{"formula": "amorphous HfO2 with 6.7 OH per nm²", "case": "(cyclopentadienyl)tris(dimethylamido)zirconium adsorbed on a full inhibitor layer of (dimethylamino)trimethylsilane (bound by SiMe3(NMe2) + H* → SiC3H9* + C2H7N; 2.5 per nm²), less one molecule per cell,, 1.19 nm² cell", "xc": "rev-vdW-DF2//r²SCAN+rVV10", "remark": "not checked against measurements; one patch of a glass that a learned potential made", "molecular adsorption energy (negative if bound) [eV]": -0.99}
{"formula": "amorphous WO3 with 4.1 OH per nm² (a model of tungsten's native oxide), carrying the product of O-H* + MoOF4 → O-MoOF3* + HF", "case": "H2 adsorbed, 1.46 nm² cell", "xc": "r²SCAN+rVV10", "remark": "not checked against measurements; one patch of a glass that a learned potential made; the precursor's own reaction is doubtful", "molecular adsorption energy (negative if bound) [eV]": -0.12}
{"formula": "bare (001) face of TiSi2 in the C54 structure (Strukturbericht notation)", "case": "H2 adsorbed on a full inhibitor layer of pyridine (bound by pyridine → C5H4N* + H*; 3.8 per nm²), surface cell area 1.57 nm²", "xc": "rev-vdW-DF2//r²SCAN+rVV10", "remark": "r2SCAN+rVV10 missed its lab check on layers' densities and losses; the slab has a lower form", "molecular adsorption energy (negative if bound) [eV]": -0.14}
{"formula": "bare (0001) face of ruthenium", "case": "tetrakis(dimethylamido)hafnium adsorbed on a full inhibitor layer of octylphosphonic acid (bound by OctPO3H2 → PC8H18O3* + ½ H2; 5.7 per nm²), less one molecule per cell,, surface cell area 1.57 nm²", "xc": "rev-vdW-DF2//r²SCAN+rVV10", "remark": "not checked against measurements; the reference layer relaxed to a lower form", "molecular adsorption energy (negative if bound) [eV]": -0.63}
{"formula": "TiN(100) (clean surface)", "case": "bis(ethylcyclopentadienyl)manganese adsorbed, surface cell area 1.16 nm²", "xc": "RPBE//r²SCAN+rVV10", "remark": "not checked against measurements; crowded by its periodic images; the adsorbed molecule has a nearly broken bond; the gas's spin state is unsure", "molecular adsorption energy (negative if bound) [eV]": 0.62}
{"formula": "bare (0001) face of cobalt", "case": "bis(cyclopentadienyl)cobalt adsorbed on a full inhibitor layer of acetic acid (bound by AcOH → C2H3O2* + ½ H2; 6.8 per nm²), less one molecule per cell,, surface cell area 1.47 nm²", "xc": "optB88-vdW//r²SCAN+rVV10", "remark": "not checked against measurements; its electronic state is in doubt; the inhibitors move aside, over an unknown barrier", "molecular adsorption energy (negative if bound) [eV]": -0.91}
{"formula": "amorphous Ta2O5 with 4.7 OH/nm² after CpRu(CO)2Et reacts as O-H* + RuCpEt(CO)2 → O-Ru(C5H5)(CO)2* + C2H6", "case": "H2 adsorbed, surface cell area 1.27 nm²", "xc": "optB88-vdW//r²SCAN+rVV10", "remark": "not checked against measurements; one patch of a glass that a learned potential made; the slab has a lower form", "molecular adsorption energy (negative if bound) [eV]": -0.10}
{"formula": "bare W(110)", "case": "tetrakis(ethylmethylamido)hafnium adsorbed on a full inhibitor layer of butanethiol (bound by BuSH → C4H9S* + ½ H2; 6.1 per nm²), 1.48 nm² cell", "xc": "optB88-vdW//r²SCAN+rVV10", "remark": "not checked against measurements", "molecular adsorption energy (negative if bound) [eV]": -0.81}
{"formula": "(0001)-oriented hexagonal La2O3 with a hydroxyl-terminated surface carrying 10.0 OH sites per nm²", "case": "HfCl4 adsorbed on a full inhibitor layer of butanethiol (bound by BuSH + OH* → C4H9S* + H2O; 5.8 per nm²), surface cell area 1.20 nm²", "xc": "ωB97M-V//r²SCAN+rVV10", "remark": "not checked against measurements; the slab has a lower form; the surface has many forms, and lower ones may exist", "molecular adsorption energy (negative if bound) [eV]": -0.39}
{"formula": "bare (111) face of copper", "case": "bis(ethylcyclopentadienyl)ruthenium adsorbed on a full inhibitor layer of isopropanol (bound by iPrOH → C3H7O* + ½ H2; 3.4 per nm²), surface cell area 1.48 nm²", "xc": "optB88-vdW//r²SCAN+rVV10", "remark": "not checked against measurements", "molecular adsorption energy (negative if bound) [eV]": -0.79}
{"formula": "native oxide of molybdenum, modeled as amorphous MoO3 with 4.1 OH per nm²", "case": "tricarbonyl(trimethylenemethane)ruthenium adsorbed on a full inhibitor layer of butanethiol (bound by BuSH + OH* → C4H9S* + H2O; 4.1 per nm²), surface cell area 1.46 nm²", "xc": "HSE06-D3(BJ)//r²SCAN+rVV10", "remark": "not checked against measurements; one patch of a glass that a learned potential made", "molecular adsorption energy (negative if bound) [eV]": -0.75}
{"formula": "wurtzite CoO(0001) with 5.7 bridging OH per nm² (a model of cobalt's native oxide)", "case": "tricarbonyl(trimethylenemethane)ruthenium adsorbed on a full inhibitor layer of butanethiol (bound by BuSH + OH* → C4H9S* + H2O; 5.7 per nm²), less one molecule per cell,, 1.40 nm² cell", "xc": "rev-vdW-DF2//r²SCAN+rVV10", "remark": "not checked against measurements; this method nearly closes the oxide's gap", "molecular adsorption energy (negative if bound) [eV]": -0.41}